According to r2SCAN+D3(BJ), WMo3SeTe7 (Pm) has a minimum distance from Te to its nearest neighbors of 2.693 Å and a maximum first-shell Te–neighbour separation r_max of 2.818 Å.
At the DFT-PBE level, SnGe3SeTe3 (Cm) shows a minimum distance from Te to its nearest neighbors of 2.837 Å and a maximum first-shell Te–neighbour separation r_max of 3.239 Å.
At the DFT-PBEsol level, Cd5HgSe3Te3 (Cm) shows a minimum distance from Te to its nearest neighbors of 2.774 Å and a maximum first-shell Te–neighbour separation r_max of 2.816 Å.
According to PBE+D3(BJ), ordered Sb2Te0.75Se2.25 (No. 6) has a minimum distance from Te to its nearest neighbors of 2.940 Å and a maximum first-shell Te–neighbour separation r_max of 2.959 Å.
According to rev-vdW-DF2, ordered Sn0.5Ge0.5Se0.25S0.5Te0.25 (No. 6) has a minimum distance from Te to its nearest neighbors of 2.889 Å and a maximum first-shell Te–neighbour separation r_max of 2.921 Å.
At the DFT-PBEsol level, Sb2SeTe2 (No. 12) shows a minimum distance from Te to its nearest neighbors of 2.978 Å and a maximum first-shell Te–neighbour separation r_max of 3.175 Å.
According to PBE+D3(BJ), ordered ReW0.5Mo0.5Te4 (No. 6) has a minimum distance from Te to its nearest neighbors of 2.657 Å and a maximum first-shell Te–neighbour separation r_max of 2.814 Å.
At the PBE+D3(BJ) level, ZrSnTe4 (P2/m) shows a minimum distance from Te to its nearest neighbors of 2.889 Å and a maximum first-shell Te–neighbour separation r_max of 3.052 Å.
According to rev-vdW-DF2, ordered Sn0.5Ge0.5Se0.5Te0.5 (No. 6) has a minimum distance from Te to its nearest neighbors of 2.752 Å and a maximum first-shell Te–neighbour separation r_max of 3.514 Å.
At the DFT-PBEsol level, AgAlTe2 (No. 6) shows a minimum distance from Te to its nearest neighbors of 2.725 Å and a maximum first-shell Te–neighbour separation r_max of 2.834 Å.
At the r2SCAN+D3(BJ) level, ordered SnTe1.5S0.5 (No. 8) shows a minimum distance from Te to its nearest neighbors of 2.884 Å and a maximum first-shell Te–neighbour separation r_max of 3.810 Å.
According to r2SCAN+D3(BJ), ordered W0.75Mo0.25Se0.5Te1.5 (No. 6) has a minimum distance from Te to its nearest neighbors of 2.694 Å and a maximum first-shell Te–neighbour separation r_max of 2.802 Å.
At the DFT-PBE level, Zn6STe5 (Cm) shows a minimum distance from Te to its nearest neighbors of 2.617 Å and a maximum first-shell Te–neighbour separation r_max of 2.699 Å.
At the DFT (LDA) level, ordered Sn0.5Ge0.5Te (No. 8) ((100) plane strained biaxially by -1.5%, remaining dimensions unchanged) (remark: doubtful) shows a minimum distance from Te to its nearest neighbors of 2.832 Å.
At the PBE+D3(BJ) level, W3MoSe5Te3 (Pm) shows a minimum distance from Te to its nearest neighbors of 2.700 Å and a maximum first-shell Te–neighbour separation r_max of 2.710 Å.
At the PBE+D3(BJ) level, ordered Mo0.25W0.75Te2 (No. 6) (uniaxially strained by -3.6% along [100]) shows a minimum distance from Te to its nearest neighbors of 2.706 Å.
According to DFT-PBEsol, ordered Cd0.75Hg0.25Te (No. 8) has a minimum distance from Te to its nearest neighbors of 2.810 Å and a maximum first-shell Te–neighbour separation r_max of 2.824 Å.
At the DFT-r2SCAN level, IrTe2 (C2/m) shows a minimum distance from Te to its nearest neighbors of 2.614 Å and a maximum first-shell Te–neighbour separation r_max of 2.971 Å.
At the PBE+D3(BJ) level, VPtTe4 (P2/m) shows a minimum distance from Te to its nearest neighbors of 2.675 Å and a maximum first-shell Te–neighbour separation r_max of 2.740 Å.
At the PBE+D3(BJ) level, NbW3Se6Te2 (Pm) shows a minimum distance from Te to its nearest neighbors of 2.722 Å and a maximum first-shell Te–neighbour separation r_max of 2.768 Å.
According to DFT (LDA), ordered Sb2Se0.5Te2.5 (No. 12) has a minimum distance from Te to its nearest neighbors of 2.974 Å and a maximum first-shell Te–neighbour separation r_max of 3.098 Å.
According to PBE+D3(BJ), TiMo2VTe8 (No. 6) has a minimum distance from Te to its nearest neighbors of 2.647 Å and a maximum first-shell Te–neighbour separation r_max of 2.833 Å.
According to PBE+D3(BJ), TeSe5 (No. 5) has a minimum distance from Te to its nearest neighbors of 2.620 Å and a maximum first-shell Te–neighbour separation r_max of 2.640 Å.
According to DFT-r2SCAN, hessite (Ag2Te) has a minimum distance from Te to its nearest neighbors of 2.868 Å and a maximum first-shell Te–neighbour separation r_max of 3.188 Å.
According to DFT-PBE, SnGe6SeTe6 (Cm) has a minimum distance from Te to its nearest neighbors of 2.833 Å and a maximum first-shell Te–neighbour separation r_max of 3.331 Å.
According to DFT-r2SCAN, sylvanite (AuAgTe4) has a minimum distance from Te to its nearest neighbors of 2.686 Å and a maximum first-shell Te–neighbour separation r_max of 3.363 Å.
According to DFT-PBEsol, ordered CdS0.5Se0.25Te0.25 (No. 6) has a minimum distance from Te to its nearest neighbors of 2.748 Å and a maximum first-shell Te–neighbour separation r_max of 2.798 Å.